With r2SCAN+rVV10, we obtain for the reaction O-VO(OiPr)2* → O-VO(OH)(OiPr)* + MeCH=CH2 (alkene elimination; following O-H* + VO(OiPr)3 → O-VO(OiPr)2* + iPrOH; the grafted V is bonded to one O of the surface) on hydroxylated α-cristobalite SiO₂(101) with 4.9 single silanols per nm² (cell cross-section 1.63 nm² parallel to the surface) a transition-state interatomic distance of the O–H bond made in the reaction of 1.78 Å, a R(O-C) in the transition-state geometry, bond broken of 2.71 Å, a R(C-H) in the transition-state geometry, bond broken of 1.16 Å and a lower bound on the imaginary vibrational wavenumber of the transition state of 320 cm⁻¹.
Calculations on vacancy-mediated Cu diffusion in cubic nickel disilicide (NiSi₂) in Fm-3m (Si-site substitutional–vacancy pair, vacancy also on the Si site) with PBEsol on r2SCAN geometries (remark: not checked against measurements; activation energies built on it missed their lab check) yield a barrier to long-range 3D migration of 1.51 eV and a highest transition-state energy among the impurity hops, referenced to the ground-state impurity–vacancy complex of 1.51 eV.
Calculations on P substituting for Ge (P_Ge) in quartz-type germanium dioxide (total magnetization (μB): 1 for q = 0, 0 for q = -1) with DD-r2SCAN (remark: one charge is never the lowest (negative U); such values missed their lab check) yield a vertical photoluminescence energy for electron capture at charge 0 of 0.77 eV, a vertical photoionization energy for electron emission from charge state -1 of 3.55 eV, a vertical emission energy for recombination of a valence band hole with the defect in charge state -1 of 4.28 eV and a vertical hole photoionization energy of the defect in charge state 0 of 7.05 eV.
Calculations on CH₂NC* dissociation into CH₂* and CN* on the Ni/Si-terminated NiSi(111) surface with harmonic transition-state theory on r2SCAN+rVV10//rev-vdW-DF2 (remark: the same calculation in rev-vdW-DF2 missed its lab check on barriers; the surface itself rearranges) yield a log10 of the backward rate constant in site⁻¹ s⁻¹ at 300 °C and unit coverages of -2.9.
With r2SCAN+rVV10, we obtain for an N atom (in C6H18N3Zr; bonded to 2 C and Zr, and to Ge of the surface) of the adsorbed product of the step Zr(NMe2)4 → Zr(NMe2)3* + NMe2* on bare Ge(100), with buckled dimers (p(2×2)) (coverage 0.78 per nm²) (remark: the product may have lower forms) a bonded N–C distance of 1.47 Å, a bonded N–Zr distance of 2.25 Å, an adsorbate–substrate bond distance d(N–Ge) of 2.02 Å and a vertical distance above the highest heavy atom of the adsorbate-free surface of 1.3 Å.
Calculations on the reaction Ge-Se + HCl → Ge-Cl + H-Se of one molecule with one Ge-Se bond in GeSe (amorphous) (at a typical Ge–Se–Ge linkage of 98°, breaking bond 2.4 Å, target Ge bonded to 4 Se, leaving Se to 2 Ge) with r2SCAN+rVV10 (remark: a learned potential made the glass; the highest of 2 saddles; rough, as the saddle's unstable mode wasn't resolved; a higher saddle may lie on the way) yield a ZPE correction to the TS energy (relative to the gas-phase molecule and the empty glass) of 0.04 eV.
With r2SCAN, we obtain for InAlP₂ (P-4m2) with 1.56% of the P sites occupied by Se (3.4×10²⁰ cm⁻³) (atomically ordered alloy, neutral dopants on a regular lattice, r2SCAN cell of the dopant-free crystal, SOC off) (remark: the same calculation in HSE06 missed its lab check) a calculated change in the gap between the host-like VBM and CBM on doping of -0.014 eV.
Calculations on an N atom (in C6H19AlN3; bonded to 2 C and Al) of reacted Al(NMe2)3 (turned into C6H19AlN3 (with H from the slab, on O)) on Si(100)-(2×1) slab with one OH at the same end of every dimer in a row and one H at the opposite end (θ = 0.85 nm⁻²) with r2SCAN on r2SCAN+rVV10 geometries (remark: the surface is metastable, as it has a lower form; other products may be lower) yield a ground-state q_Bader(N) of -1.50 e, a Bader charge of N with the core hole (hole charge included) of -1.28 e and a Bader electron gain ΔN of the adsorbate in response to core ionization (overestimates the transferred charge) of 0.09.
Calculations on a short-circuited Mo(110)/wurtzite Ga₀.₆₇Sc₀.₃₃N(0001)/Mo(110) capacitor (8 cation planes thick, ordered alloy with zigzag chains of the rarer cation, bcc Mo strained to fit the film, single domain, planes counted from the interface that the polarization points away from) with r2SCAN+rVV10 (remark: not checked against measurements; the electrode is strained by up to 5.2%; an interface reacted) yield an average cation Bader charge in cation layer 7 of 1.55 e and an average cation Bader charge in cation layer 8 of 1.14 e.
Calculations on a Ge dangling bond backed by two Ge atoms and one Si atom near the interface of SiO₂ on Si₀.₂₅Ge₀.₇₅(001) at its own lattice constant (0.5 Å into the Si0.25Ge0.75 from interface 2, total charge 0, reaction: Ge• + H2O → Ge-OH + H) with HISS (remark: one path at one site in one model; the released atom ends up bonded, not free; an end point may not be fully relaxed; the path dips below its end; not checked against measurements) yield a reaction energy of 1.74 eV.
Calculations on InSb (space group F-43m) doped with 4.5×10²⁰ cm⁻³ B occupying 3.12% of the In sublattice (regular array of uncharged dopant atoms, r2SCAN+rVV10-optimized cell of the undoped host, spin-orbit effects omitted) with TASK on r2SCAN geometries (remark: not checked against measurements) yield a free carriers per dopant in the host bands of 0.00.
With RPBE on rescaled r2SCAN geometries, we obtain for an unsupported Ø 0.62 nm nanowire with [111] axial orientation, made of cubic zirconium nitride (ZrN) in Fm-3m (20 atoms/cell, cell formula Zr₁₀N₁₀) a broadened density of states at the Fermi level (EF in the band gap) of 0.128 states/(eV atom).
With rev-vdW-DF2//r2SCAN+rVV10, we obtain for the reaction PH3(g) → PH2* + H* (dissociative adsorption) at two bonded surface atoms (bare C and bare C) on diamond (110) (H-terminated apart from the reacting site) (cell cross-section 1.07 nm² parallel to the surface) (remark: not checked against measurements) a ΔE_ads before reaction (negative if bound) of -0.25 eV and an energy of reaction, from isolated reactants to product of -2.27 eV.
Calculations on SnO₂:I (P42/mnm, 3.12% of the O sublattice, [I] = 1.7×10²¹ cm⁻³) (neutral-dopant supercell, cell held at the pristine r2SCAN lattice, mirror-only site symmetry, spin-orbit coupling omitted) with HSE06 on r2SCAN geometries (remark: not checked against measurements; the host is distorted throughout the cell; another form is close in energy, and other methods may prefer it) yield a calculated average position of the impurity-derived gap band with respect to the valence band top of 0.62 eV, a calculated low-energy edge of the impurity band in the forbidden gap, measured from the VB top of 0.51 eV, a calculated upper edge of the dopant-induced band in the gap with respect to the valence-band maximum of 0.77 eV, a fractional occupancy f of the in-gap impurity band of 100 %, an I character of the in-gap impurity band of 33 % and a projection of the in-gap impurity band onto the atoms adjacent to I of 5 %.
Calculations on gaseous COI2 (name: diiodooxocarbon) with binary-encounter-Bethe (BEB) theory on G0W0 levels//ωB97X-D3(BJ) (remark: not checked against measurements) yield an energy of the electron-impact ionisation cross-section maximum of 62 eV.
Calculations on a shorted capacitor of polar (Pca21) ZrO2 (111) between Pd(111) electrodes (6 cation planes thick, fcc Pd strained to fit the film, abrupt single-domain model, polarization counted from cubic fluorite) with PBEsol with a finer k-mesh on r2SCAN+rVV10 geometries (remark: the same calculation in r2SCAN+rVV10 missed its lab check; includes any change in the interface's bonding) yield a ferroelectric modulation of the electron barrier height (polarisation away from minus towards the electrode) of 0.14 eV.
With ωB97M-V//ωB97X-D3(BJ), we obtain for the gas-phase dissociation BMe3(NHMe2)⁺ → BMe2(NHMe2)⁺ + CH3 (remark: not checked against measurements) a dissociation energy at 0 K of 0.11 eV.
Calculations on the addition of one C₆H₈N₃O₂⁻ ligand to [Cu(H₂O)₄]⁺ in water to form neutral [Cu(C₆H₈N₃O₂)(H₂O)] with loss of 3 H₂O (ligand, in any protonation state: L-histidinate) with ωB97M-V/C-PCM//B3LYP-D4 with no outer waters (remark: the same calculation in ωB97M-V/SMD missed its lab check) yield a log K for binding at 25 °C of 14.9.
With r2SCAN-D4//ωB97X-D3(BJ), we obtain for dissociative electron capture by gaseous Cr(CO)₅(NH₃) to form the Cr(CO)₄(NH₃)⁻ anion and neutral CO (remark: not checked against measurements) a thermochemical onset at 0 K of 0.32 eV.
Calculations on a vacancy–Ti defect pair (V_Ga–Ti_Ga) in beta-gallium oxide (charge +1, spin 1/2, on the Ga site with 4 O at a mean 1.84 Å and the Ga site with 4 O at a mean 1.84 Å, about C2 symmetry, nucleus: Ga with 4 O at 1.82 to 1.87 Å, 3.53 Å from the atom with the most spin, mean of 2 alike) with DD-PBE0 on HSE06 geometries (remark: the ground state is unsure; may be spin-contaminated; the isotropic part lacks core polarization) yield a Fermi contact term for ⁶⁹Ga of 49.5 MHz and a b(⁶⁹Ga) (axial hf term, A∥ = a + 2b) of -1.19 MHz.
Calculations on the reaction AlH2(CH2CHCH2)* → AlH2* + CH2CHCH2* on Al-terminated NiAl(100) with r2SCAN+rVV10//rev-vdW-DF2 (remark: this method puts whole depositions too far uphill) yield a reaction energy at infinite separation of the adsorbed species of -0.40 eV.
With rev-vdW-DF2, we obtain for the CHCHC(C)CHCH adsorbate on the Si termination of HfSi(210) (axis convention b < c < a) a smallest bond length between C of the adsorbate and Si of the surface of 1.87 Å, a smallest bond length between C of the adsorbate and Hf of the surface of 2.07 Å and a longest C-C bond length in the adsorbate of 1.47 Å.
Calculations on the Ta interstitial (Taᵢ) in sapphire (alumina) (charge +1, spin 1, about S6 symmetry, nucleus: O with 4 Al at 1.84 to 1.98 Å, 4.29 Å from the atom with the most spin, mean of 6 alike) with HSE06 (remark: the sign means little, as η is near 1) yield a ¹⁷O quadrupole coupling constant of 2.21 MHz and an asymmetry parameter η of 0.91.
With PBE0-D3(BJ)//ωB97X-D3(BJ), we obtain for the product complex of the gas-phase protolysis Cu(P(CH3)3)Cp + CH3OH → Cu(P(CH3)3)(CH3O) + CpH (multiplicity = 1) (remark: not checked against measurements) an enthalpy relative to the separated reactants at 298 K of 38.0 kJ/mol.
With harmonic transition-state theory on r2SCAN+rVV10//rev-vdW-DF2, we obtain for the step CH₂CH* → CH₂* + CH* on the (001) surface of η2-CuAl (b < c < a) with Al/Cu termination (remark: the same calculation in rev-vdW-DF2 missed its lab check on barriers) a log10 of the forward rate coefficient in s⁻¹ at 200 °C of -2.3, a log10 of the forward rate coefficient in s⁻¹ at 300 °C of 0.5, a log10 of the forward rate coefficient in s⁻¹ at 400 °C of 2.4 and a log10 of the backward rate constant in site⁻¹ s⁻¹ at 300 °C and unit coverages of -1.3.
Calculations on MoF₆ + HBr → MoBrF₅ + HF (gas-phase protonolysis) with transition-state theory with Eckart tunneling on ωB97M-V//ωB97X-D3(BJ) (remark: this method missed its lab check on rates; part of the path wasn't followed, so the barrier may be higher) yield a log₁₀[k∞(100 °C)/(cm³ molec⁻¹ s⁻¹)] of -26.6, a log₁₀[k∞(200 °C)/(cm³ molec⁻¹ s⁻¹)] of -23.7, a log₁₀[k∞(300 °C)/(cm³ molec⁻¹ s⁻¹)] of -21.7 and a log₁₀[k∞(400 °C)/(cm³ molec⁻¹ s⁻¹)] of -20.3.
Calculations on the band of the C-C stretch of CH3 bonded to C (the lower in wavenumber of 2 such; 2 modes per cell) at the reacting site before the step O-SiH2(NEt2)* + H2O → O-SiH2(OH)* + HNEt2 (earlier: SiH2(NEt2)2 binds at O-H and loses NEt2 as HNEt2) on amorphous InGaZnO₄ with 6.9 OH/nm² (cell covering 1.2 square nanometres) with r2SCAN+rVV10 (remark: such values missed their lab check in r2SCAN+rVV10; one small patch, and a learned potential made the glass) yield a harmonic band position averaged over modes with intensities as weights of 937 cm⁻¹.
Calculations on the band of the Hf-Cl stretch of Cl bonded to Hf (the higher in wavenumber of 2 such; one mode per cell) at the reacting site after the step N-H* + HfCl4 → N-HfCl3* + HCl on aminated monoclinic HfO2(001), with 3.8 bridging NH2 and 3.8 bridging OH per nm² (1.1 nm² cell) with r2SCAN+rVV10 (remark: not checked against measurements; the product may have lower forms) yield an out-of-plane IR intensity per cell of 20 km/mol.
With r2SCAN with semicore states, we obtain for an O atom (bonded to 3 Ga at 1.81 to 1.97 Å) (the lower in coupling of 2 such) in amorphous In-Ga oxide (In:Ga = 1:2) (defect-free, quenched sample 4) (remark: such values missed their lab check; a learned potential made the glass) a C_Q(¹⁷O) of 5.32 MHz.
Calculations on TiN(100) with one N at 2.1 Å depth replaced by W (W shifts off the site during geometry optimization) with r2SCAN+rVV10 on rescaled rev-vdW-DF2 geometries (remark: the same calculation in rev-vdW-DF2 missed its lab check on pure metals; run without spin, though it may be magnetic; metastable, as a structure with a displaced host atom lies over 1 eV lower) yield an E_sub(W_N), references solid W and gaseous NH₃ − 3/2 H₂ of 11.85 eV and a segregation energy E_seg with respect to the same type of site at a depth of 4.3 Å (negative if this site is favoured) of 0.29 eV.
With r2SCAN+rVV10, we obtain for a free-standing (100) film of 6 cation layers cut from cubic (fluorite, Fm-3m) CeO2 (with 1 × (O replaced by NH) on each face per 29 Å² cell) (remark: not checked against measurements) an average bond length d_avg between surface NH and its 2 coordinating cations of 2.30 Å, a mean Bader charge of surface μ_2-NH of -1.01 e, an average bond length of 2-fold coordinated surface O of 2.16 Å, an average net atomic charge (Bader) of surface oxygen with 2 cation neighbors of -1.14 e, an average bond length of 4-fold coordinated surface O of 2.36 Å and an average net atomic charge (Bader) of surface oxygen with 4 cation neighbors of -1.23 e.
Calculations on the transition state of the gas-phase ligand exchange PtH(CH3)2Cp + AlH3 → PtH2(CH3)Cp + AlH2(CH3) (S = 0 pathway, step 2 of 2) with ωB97X-D3(BJ) yield a length of the Pt–C bond that is cleaved in the reaction of 2.70 Å, a MBO(Pt–C) for the bond broken during the reaction of 0.17, a length of the Al–H bond that is cleaved in the reaction of 1.89 Å, a MBO(Al–H) for the bond broken during the reaction of 0.26, a Pt–H distance (bond formed in the reaction) of 1.61 Å and a MBO of the Pt–H bond that forms in the reaction of 0.62.